DFT results

orthorhombic GaCl₃ (gallium(III) chloride) (space group Cmce, no. 64) | r2SCAN | electron band mass: 0.69 m_0
perovskite calcium tin oxide | r2SCAN+rVV10 | electron band mass: 0.42 m_0